Simulation summary

Compound	Space group	Case	Method	Remark	Energy relative to the P31c phase [meV per atom]
beta-silicon nitride	P63/m, hexagonal	started as P63/m	PBE+D2	doubtful: it includes the strain energy of another functional's geometry	-7.38